{"formula": "Mg2Pd5P2", "sg": "P4/mmm", "xc": "MS-B86bl", "density of states within about 0.2 eV of the Fermi energy [states/eV per atom]": 0.224}